first transition state in the aqueous cleavage of the Si-N bond of Si(NHSiH3)F2-NHSiH3 (a cluster model of silicon nitride) by HO2⁻ (keeping its O-O bond), 3 further explicit waters, etchant at 1 mol/L, associative path; at this point: Si-O forms / B3LYP-D4/C-PCM / Si–N(leaving group) distance 1.688 Å / imaginary frequency magnitude 58 cm^-1 / forming Si–O bond distance 2.832 Å / angle between the incoming and leaving groups at the reaction center 74 °
MgAl2O4 with an amorphous structure, one He atom, at one cell's bottleneck, in a ring of 3 Al, 1 Mg and 4 O atoms, centred 1.67 Å from the nearest atom of the undisturbed glass, closest contact He to Al 2.06 Å, at the transition state / r2SCAN+rVV10 (remark: a learned potential made the glass) / Bader charge on He -0.06 e / Δr_max of the host atoms 0.42 Å / distortion energy of the glass matrix 0.39 eV
C-type Y2O3, germanium atom occupying an yttrium lattice site neighboring a silicon atom occupying an yttrium lattice site (Ge_Y–Si_Y), charge 0, C1 symmetry, local vibrational mode: the 2nd highest of 4, mainly a stretch of O-Si / RPBE at r2SCAN's lattice (remark: its lab check passed, but had no case like this) / harmonic frequency 764 cm^-1
HCOOH* → COOH* + H* on Rh(111) precovered with 3.0 PF3/nm², 1.01 nm² cell / harmonic transition-state theory on rev-vdW-DF2 (remark: this method missed its lab check on clean surfaces' barriers) / log10(k1/s⁻¹), forward step, T = 200 °C 8.5 / log10(k1/s⁻¹), forward step, T = 300 °C 9.2 / log10(k1/s⁻¹), forward step, T = 400 °C 9.7 / common logarithm of the rate constant of the back reaction in s⁻¹ per site, at 300 °C and unit coverages 3.8
clean GaN(10-10) slab, surface Ga atom (bonded to 4 N, and to Al of the adsorbate; 1.1 Å below the adsorbate-free surface's top heavy atom) beside reacted AlMe2Cl (split into CH3AlCl (on Ga and N) and CH3 (on Ga)), coverage 1.01 per nm² / HSE06 ΔSCF on r2SCAN+rVV10 geometries (remark: its lab check passed, but had no case like this; other products may be lower) / Ga 2p3/2 chemical shift referenced to the substrate's own Ga 2p3/2 line 0.25 eV
unsaturated bond on three-coordinate Si (nearest neighbors Ge, O and Si) near the boundary between SiO2 and the (001) face of Si0.5Ge0.5 strained to the lattice parameter of Si, 0.7 Å into the Si0.5Ge0.5 from interface 2, total charge 0, reaction: Si-H + H2O → Si-OH + H2 / r2SCAN + transition-state theory with a kT/h prefactor (remark: one path at one site in one model; an end point may not be fully relaxed; not checked against measurements) / log₁₀ of the forward reaction rate (s⁻¹) including zero-point energy at 125 °C -4.5 / log₁₀ of the forward reaction rate (s⁻¹) including zero-point energy at 400 °C 2.9 / log10 of the ZPE-corrected reverse rate constant in s⁻¹ at 125 °C -5.1 / log10 of the ZPE-corrected reverse rate constant in s⁻¹ at 400 °C 2.5
monoclinic ZrO2 in P21/c, #14, aluminum atom occupying a zirconium lattice site neighboring a chlorine atom occupying an oxygen lattice site (Al_Zr–Cl_O), charge -1, spin 1/2, on the O site with 3 Zr at a mean 2.09 Å, about C1 symmetry, nucleus: Zr with 7 O at 2.03 to 2.33 Å, 3.96 Å from the atom with the most spin / PBEsol on HSE06 geometries (remark: hardly checked against measurements for such a metal; the orbital term is left out, and may be large; the isotropic part lacks core polarization) / ⁹¹Zr anisotropic hyperfine coupling constant b (A∥ = a + 2b) 1.21 MHz
Ni2Al3 in P-3m1, N trapped at a vacancy of Ni, N next to 4 Al, including the vacancy's formation, N taken from N2 gas, removed Ni referred to the pure element / PBEsol on rescaled r2SCAN geometries (remark: not checked against measurements) / E_sol (no ZPE) 1.49 eV / E_sol incl. r2SCAN ZPE 1.50 eV
hydroxylated (001) face of monoclinic-phase HfO2 bearing 7.6 bridging OH groups per square nanometer, C atom (bonded to H and 2 O) of intact adsorbed HCOOH, coverage 0.95 per nm² / HSE06 ΔSCF on r2SCAN+rVV10 geometries (remark: not checked against measurements; at best metastable, as a reacted form is lower; less sure, as electrons probably drifted into a level that the hole pulls down) / C 1s core-level binding energy shift ΔEB referenced to C coordinated by H and 2 O in the free HCOOH molecule -0.97 eV
(101)-oriented alpha-cristobalite SiO2 with a silanol number of 4.9 OH/nm2 (all single silanols), reaction O-W(NtBu)2(NMe2)* + H2S → O-W(NtBu)2(SH)* + HNMe2 (co-reactant's ligand exchange; following O-H* + W(NtBu)2(NMe2)2 → O-W(NtBu)2(NMe2)* + HNMe2; the grafted W is bonded to one O of the surface), 1.63 nm² cell / r2SCAN+rVV10 / vacuum-aligned highest occupied eigenvalue of the initial slab -5.58 eV / lowest unoccupied orbital energy of the unreacted slab on the vacuum scale -1.39 eV / outward dipole change Δμ per cell (TS − initial surface) -0.28 e Å
gas-phase dissociative electron attachment e⁻ + MnCp(CO)(PF3) → MnCp(CO)⁻ + PF3 / r2SCAN-D4//ωB97X-D3(BJ) (remark: not checked against measurements; a ground state's spin is unsure) / minimum energy thermochemically required for the reaction at 0 K 0.53 eV
short-circuited NiAl(110)/ZrO2(001)/NiAl(110) capacitor with a ferroelectric Pca2_1 film, 8 cation planes thick, CsCl-type NiAl strained to fit the film, abrupt single-domain model, polarization counted from cubic fluorite / r2SCAN+rVV10 (remark: this method missed its lab check; the electrode is strained by up to 7.8%; an electrode reconstructed; includes any change in the interface's bonding) / ferroelectric modulation of the electron barrier height (polarisation away from minus towards the electrode) 0.25 eV / effective screening length of the metal–ferroelectric interface 0.022 Å
aqueous conversion of [Cu(C3H5O3)(H2O)2] (distorted T-shaped, singlet, ligand bound by 1 carboxyl O, protonated at alcohol O) to [Cu(C3H5O3)(H2O)] (linear, singlet, ligand bound by 1 carboxyl O, protonated at alcohol O), balanced by liquid water; ligand, in any protonation state: L-lactate / PBE0-D3(BJ)/SMD//B3LYP-D4 with no outer waters (remark: not checked against measurements) / standard ΔG at 25 °C -4.8 kJ mol⁻¹
zincblende GaAs in F-43m, #216, tin atom occupying a gallium lattice site neighboring a vacancy on the gallium sublattice (Sn_Ga–V_Ga), charge -1, spin 1/2, about C1 symmetry, nucleus: Sn with 4 As at 2.58 to 2.61 Å, part of the defect, 4.6 Å from the atom with the most spin / HSE06 hybrid DFT (remark: probably depends on the cell's size; sensitive to the k-mesh) / spin-up minus spin-down electron count in the atom's Voronoi cell 0.000 electrons
a single Nb adatom on Cu(110) / transition-state theory on RPBE with r2SCAN+rVV10's prefactor (remark: the same calculation in r2SCAN+rVV10 missed its lab check on barriers; the adatom is metastable, as it's lower once it enters or rearranges the surface; functionals disagree on its spin) / single-path hopping rate in the most favourable direction at 25 °C 6.3e+09 s⁻¹ / single-path hopping rate in the most favourable direction at 100 °C 2e+10 s⁻¹ / single-path hopping rate in the most favourable direction at 250 °C 7.4e+10 s⁻¹
rhombohedral LaAlO3 in R-3c, Si on Al's site next to a vacancy of La, in its lowest form at each charge / DD-r2SCAN (remark: its two charges lie on unlike sites or axes; not checked against measurements) / ε(-/2-) − Ev 1.13 eV
amorphous In-Ga oxide (In:Ga = 1:5), O atom (bonded to 1 In and 2 Ga; 2.79 Å from the defect) at an O vacancy holding one H (charge -1; as H on metal; the missing O was bonded to 1 In and 2 Ga; nearest metals In at 1.9 Å, Ga at 2.0 Å, Ga at 2.8 Å, Ga at 3.5 Å and Ga at 3.6 Å) / r2SCAN meta-GGA (remark: not checked against measurements; a learned potential made the glass; it may ionize in a larger cell; metals trap two of the electrons, and in HSE06 such forms are almost never as stable as charge +1; without the cell's charged background, about 0.2 eV higher per unit of positive charge; with the core hole its sign may differ) / O 1s BE shift (initial state only) vs. mean O BE of the defect-free film 0.17 eV / initial-state ΔBE(O 1s) vs. the same atom without the defect -0.06 eV
monoclinic P21/c HfO2 co-doped with Al (9.38%) and P (9.38%) on the cation sublattice, stress-free, one quasi-random Hf26Al3P3O64 cell / r2SCAN+rVV10 (remark: not checked against measurements) / K_VRH 188 GPa / isotropic aggregate shear modulus, (GV + GR)/2 83 GPa
clean Ir(111), band of the bend of CH bonded to two C and Ir (mixed with the C-C stretch of CH bonded to two C and Ir; the highest in wavenumber of 5 such; 2 modes per cell) at the reacting site after the step RuCp2 → Ru(C5H5)* + C5H5*, 1.0 nm² cell / DFT (PBEsol) (remark: such values missed their lab check in r2SCAN+rVV10; the product may have lower forms) / ω_harm (intensity-weighted mean) 1326 cm^-1
cubic ordered Mg0.75Cd0.25Te in P-43m, #215, platinum interstitial defect (Pt_i), an ordered alloy, with the pure elements as reservoirs / r2SCAN+rVV10 with HSE06 band edges (remark: a lower state may be missing; not checked against measurements) / energy of defect formation with the Fermi level at the gap centre 1.31 eV / energetically most favorable charge state, Fermi level halfway between VBM and CBM 0.00 e
uncoated beta-Ga2O3(010), ordered monolayer of the thiol C6H6S (R-SH → RS* + H*, R = phenyl, H* on a surface anion), 1.46 molecules per nm², 1 per cell / r2SCAN+rVV10 on rev-vdW-DF2 geometries (remark: this kind of calculation missed its lab check; such changes were mostly too negative) / WF shift vs. uncoated substrate (flat-band vacuum-level step) -1.11 eV
amorphous InGaZnO_x (In/Ga/Zn molar ratio 1/4/1), O atom (bonded to 1 In, 1 Ga and 1 Zn; 2.76 Å from the defect) at interstitial H (charge +1; as a hydroxyl; nearest metals Ga at 2.4 Å, Ga at 2.4 Å, Ga at 2.8 Å, Zn at 3.0 Å and Ga at 3.1 Å) / LAK on r2SCAN geometries (remark: such values missed their lab check; a learned potential made the glass) / oxygen-17 quadrupolar coupling C_Q 3.97 MHz
HF-covered tetragonal SrTiO3(001), TiO2-terminated, at 7.4 HF per nm², starting from the bare surface, 1.21 nm² cell / r2SCAN+rVV10 (remark: a rebuilt layer, which a real surface needn't reach; from a provisional projection) / back-bond strength as mean ICOHP before modification, Sr–O bonds that stay intact at surface Sr bonding to 1 added F -0.57 eV / average Sr-O back-bond ICOHP after surface modification (unbroken bonds, surface Sr with 1 added F) -0.53 eV
amorphous In-Ga-Zn oxide (In:Ga:Zn = 5:1:3), O atom (bonded to 3 In and 1 Zn; 3.37 Å from the defect) at an O vacancy holding one H (charge -1; as H on metal; the missing O was bonded to 3 In and 1 Zn; nearest metals In at 1.6 Å, In at 2.0 Å, Zn at 2.1 Å, In at 2.7 Å and In at 3.4 Å) / LAK on r2SCAN geometries (remark: such values missed their lab check; a learned potential made the glass; it may ionize in a larger cell; metals trap two of the electrons, and in HSE06 such forms are almost never as stable as charge +1) / oxygen-17 quadrupolar coupling C_Q -1.77 MHz
abstraction Al(C2H5)3(g) + Br(g) → Al(C2H4)(C2H5)2(g) + HBr(g) / transition-state theory with Eckart tunneling on r2SCAN-D4//ωB97X-D3(BJ) (remark: overstated, as the saddle lies below the reactants; the pair may be trapped as a complex) / log10 k at 100 °C (high-pressure limit, k in cm³ molecule⁻¹ s⁻¹) -9.5 / log10 k at 200 °C (high-pressure limit, k in cm³ molecule⁻¹ s⁻¹) -9.5 / log10 k at 300 °C (high-pressure limit, k in cm³ molecule⁻¹ s⁻¹) -9.6 / log10 k at 400 °C (high-pressure limit, k in cm³ molecule⁻¹ s⁻¹) -9.7
CH2CH2OH adsorbed on Mo(110) precovered with 1.8 CH2CHCHCH2 per nm², 1.12 nm² cell / rev-vdW-DF2 (remark: this method missed its lab check on clean surfaces; the layer has a lower arrangement that the search missed) / formation energy referenced to gas-phase CH4, H2O and H2 1.10 eV / adsorption energy relative to that on the clean surface (positive = destabilized) 0.21 eV
WO3 with an amorphous structure, reaction W-O + NH3 → W-NH2 + H-O of one molecule with one W-O bond, at one 1.69 Å bond picked as typical, with the attacked W bonded to 6 O, and the leaving O to 1 W / r2SCAN on r2SCAN+rVV10 geometries (remark: the same calculation in r2SCAN+rVV10 missed its lab check on reaction energies; a learned potential made the glass; its cells are open ones, with large voids; the search is unsure in glasses with a metal; the attacked bond doesn't fully break) / energy change on reaction, starting from the free gas and the gas-free glass (negative when favoured) 0.27 eV
cubic nickel silicide (NiSi2) in Fm-3m, #225, interstitial nitrogen diffusion, under 1 bar each of NH3 and H2, as if the solution stayed dilute and no compound formed / r2SCAN + harmonic transition-state theory (remark: not checked against measurements) / log10 P (permeability in atoms/m/s, T = 100 °C) -10.0 / log10 P (permeability in atoms/m/s, T = 400 °C) 5.5 / log10 P (permeability in atoms/m/s, T = 800 °C) 12.7
Sn–N bond cleavage in Sn(OH)3-NHSn(OH)3 (a cluster model of an oxidized tin nitride surface) by HCl in aqueous solution, 3 further explicit waters, etchant at 1 mol/L, its parts already together, a path on which the metal first binds the new group / PBE0-D3(BJ)/SMD//B3LYP-D4 (remark: this method missed its lab check; the change with temperature is unreliable; the metal has fewer neighbors than in many solids, so may react far more easily than its film; the metal may hold too few waters; ωB97M-V's barriers on metals are below measured ones; forms with a further bridge, which can be much lower, were left out) / base-10 logarithm of the per-bond Eyring rate in s⁻¹ at 80 °C and a pre-associated etchant concentration of 1 mol L⁻¹ 3.1
the product complex of the gas-phase protolysis Ru(acac)3 + HI → Ru(acac)2I + Hacac, doublet; Hacac: acetylacetone (enol), acac: acetylacetonate / ωB97X-D3(BJ) / H-O internuclear distance for the bond formed in going from reactants to products 1.00 Å / bond order (Mayer) of the H–O bond formed on going from reactants to products 0.90
N vacancy plus H close to the interface between Si3N4 and a polar face of Al0.25Ga0.75N, 1.4 Å into the amorphous Si3N4 from interface 2, the N face, (000-1), of Al0.25Ga0.75N against Si3N4 / HSE06 hybrid DFT (remark: one site in one model; the passivant doesn't stay bonded at the defect; its depth differs with its charge) / integrated spin density in charge state +2 0.00 μ_B / length of the shortest bond formed by the H atom, with N, charge state +2 1.025 Å / IAO-based partial atomic charge on H at total charge +2 0.31 e
AlCl3* → AlCl2* + Cl* on I-precovered, Al-terminated Al3Ta(110) (5.7 I/nm²), 1.4 nm² cell / r2SCAN+rVV10//rev-vdW-DF2 (remark: the same calculation in rev-vdW-DF2 missed its lab check on clean surfaces' barriers; any barrier to entering the layer is left out) / ETS − E(gas-phase reactant) -0.59 eV